Simulation summary

Within MACE-MPA-0+D3(BJ) (machine-learned potential), GeCu2O4 (C2/c) (+2.4% strain along the [100] axis, no transverse cell relaxation) is found to have an energy relative to the unstrained cell of 4.991 meV/atom and a uniaxial stress, positive in tension of 5.967 GPa.
BeZnS2 (P-4m2) (+3% uniaxial strain along [001], other dimensions held) was studied in PET-OMat-S (machine-learned potential), where its energy relative to the unstrained cell equals 5.842 meV/atom and its uniaxial stress, positive in tension equals 3.601 GPa.
Within WC, CdZn3S3Te (Cm) (+3% strain along the [100] axis, no transverse cell relaxation) is found to have an energy relative to the unstrained cell of 6.138 meV/atom and a uniaxial stress, positive in tension of 2.821 GPa.
Within rVV10, gray Se (ε_[0001] = +3%, uniaxial) is found to have an energy relative to the unstrained cell of 4.407 meV/atom and a uniaxial stress, positive in tension of 1.816 GPa.
Within DFT (PBEsol), MgAs2O6 (P-31m) (ε_[11-20] = -2.4%, uniaxial) is found to have an energy relative to the unstrained cell of 5.434 meV/atom and a uniaxial stress, positive in tension of -7.190 GPa.
Within rev-vdW-DF2, PbBr3 (C2/m) (+2.25% shear deformation between [100] and [010]) is found to have an energy relative to the unstrained cell of 0.722 meV/atom and a shear stress of 0.233 GPa.
Within DFT (LDA), HgPbSe2 (P-4m2) (+1% equibiaxial strain in (110)) is found to have an energy relative to the unstrained cell of 0.290 meV/atom and a mean in-plane stress, positive in tension of 0.143 GPa.
BN (Fmm2) (+1.8% shear deformation between [001] and [010]) was studied in rVV10, where its energy relative to the unstrained cell equals -0.029 meV/atom and its shear stress equals -0.060 GPa.
tetragonal perovskite SrHfO3 (+2% equibiaxial strain in (001)) was studied in optB88-vdW, where its energy relative to the unstrained cell equals 9.728 meV/atom and its mean in-plane stress, positive in tension equals 5.804 GPa.
AgLi2LaP2 (P-3m1) (ε_[0001] = +1.5%, uniaxial) was studied in r²SCAN+SOC, where its energy relative to the unstrained cell equals 1.483 meV/atom and its uniaxial stress, positive in tension equals 1.728 GPa.
wurtzite CdSe (P63mc) (+1.12% shear strain between [1-100] and [0001]) was studied in PET-MAD-S 1.6 (machine-learned potential), where its energy relative to the unstrained cell equals 0.178 meV/atom and its shear stress equals 0.162 GPa.
RbInO2 (R-3m) (ε_[0001] = +1.5%, uniaxial) was studied in DFT (LDA), where its energy relative to the unstrained cell equals 1.724 meV/atom and its uniaxial stress, positive in tension equals 2.459 GPa.
AgAlSe2 (P-4m2) (-1.2% equibiaxial strain in (001)) was studied in DFT (r2SCAN), where its energy relative to the unstrained cell equals 1.549 meV/atom and its mean in-plane stress, positive in tension equals -0.838 GPa.
ordered Sc0.5In0.5N (R-3m) (+2.4% equibiaxial strain in (0001), other strain components zero) was studied in DFT (LDA), where its energy relative to the unstrained cell equals 20.77 meV/atom and its mean in-plane stress, positive in tension equals 11.29 GPa.
ordered AlP0.5Sb0.5 (P-4m2) (+2% equibiaxial strain in (110), other strain components zero) was studied in optPBE-vdW, where its energy relative to the unstrained cell equals 8.388 meV/atom and its mean in-plane stress, positive in tension equals 2.578 GPa.
Within DFT (PBEsol), M-YTaO4 (ε_[100] = +1%, uniaxial) is found to have an energy relative to the unstrained cell of 0.745 meV/atom and a uniaxial stress, positive in tension of 1.941 GPa.